First-principles data

| Formula | System | Functional | Remark | Result |
|---|---|---|---|---|
| aqueous half-reaction [Cu(CH3O3S)(H2O)5]⁺ + e⁻ ⇌ [Cu(CH3O3S)(H2O)3] + 2 H2O | ligand, in any protonation state: methanesulfonate | ωB97M-V/C-PCM//B3LYP-D4 with no outer waters and a literature proton hydration energy | the same calculation in ωB97M-V/SMD missed its lab check | standard potential E° vs. SHE 0.66 V |
| Mo(NtBu)2(NMe2)2 adsorbed on bare Cu(111) | adsorbed as the whole molecule, 0.67 per square nanometre | r2SCAN+rVV10 | - | Bader net charge on the adsorbed molecule or its fragments -0.10 e; ΔWF on adsorption -1.73 eV |
| gaseous SnCl2 | name: tin dichloride | ωB97X-D3(BJ) | - | zero-point energy E_ZP 0.053 eV |
| α-cristobalite SiO2(101) with 4.9 Q³ silanols/nm² | N atom (in C4H12NOSi; bonded to 2 C and Si; accepting an H bond from O) of the adsorbed product of the step O-SiH2(NEt2)* + N2O → O-SiH(NEt2)(OH)* + N2 (earlier: SiH2(NEt2)2 binds at O-H and loses NEt2 as HNEt2), surface coverage 0.61 nm⁻² | r2SCAN+rVV10 | the product may have lower forms | nitrogen–carbon bond length 1.48 Å; nitrogen–silicon bond length 1.72 Å; H···acceptor distance of the hydrogen bond accepted from O 2.11 Å; height h above the top non-H atom of the adsorbate-free slab 1.8 Å |
| Hg substituting for Al at the Σ7 (321)[-111] symmetric tilt grain boundary in fcc Al | one Hg atom per 0.30 nm² of boundary, pulled along its normal at 0 K with the lateral lattice held, 52-site bicrystal 4.9 Å across at its narrowest with boundaries 14 Å apart, strain counted from the clean bicrystal's length, tension positive | DFT-r2SCAN | - | normal component of stress at 0% extension -1.7 GPa; normal component of stress at 3% extension 1.6 GPa; normal component of stress at 6% extension 3.7 GPa; normal component of stress at 9% extension 5.4 GPa; normal component of stress at 12% extension 6.4 GPa; normal component of stress at 13.5% extension 7.0 GPa |
| one rhenium atom on free-standing graphene with a single carbon vacancy whose 3 rim atoms are replaced by nitrogen | - | HSE06+rVV10 on r2SCAN+rVV10 geometries | the same calculation in r2SCAN+rVV10 missed its lab check; a second code binds it more weakly | transition-state energy for penetration relative to the free atom -1.47 eV |
| prereaction complex for gas-phase formation of MoO(OSi(NH2)3)F3 and HF from MoOF4 and Si(OH)(NH2)3 | singlet; second reactant: a molecular model of a silanol on nitride; surface modeled: silicon nitride | PW6B95-D3(BJ)//ωB97X-D3(BJ) | not checked against measurements | relative enthalpy at 298 K (vs. separated reactants) -99.4 kJ/mol |
| clean (110) surface of molybdenum | C atom (bonded to 2 O and C, and to Mo of the surface) of intact adsorbed EtCOOH, surface coverage 0.89 nm⁻² | r2SCAN+rVV10 | - | C-O bond length (min) 1.44 Å; longest C–O bond 1.45 Å; d(C–C) 1.50 Å; length of the C-Mo bond to the substrate 2.17 Å; height h above the top non-H atom of the adsorbate-free slab 2.1 Å |